Simulation summary

Task: estimate the r²SCAN+rVV10 result for Mo incorporated on the Zn sublattice in zinc-blende ZnTe (remark: this charge state isn't settled).
Answer: minimum Mo–Te interatomic distance in charge state +2 2.66 Å, off-center displacement of Mo (charge state +2) 0.11 Å, minimum Mo–Te interatomic distance in charge state +1 2.69 Å, off-center displacement of Mo (charge state +1) 0.11 Å, minimum Mo–Zn interatomic distance in charge state -1 2.68 Å and off-center displacement of Mo (charge state -1) 2.51 Å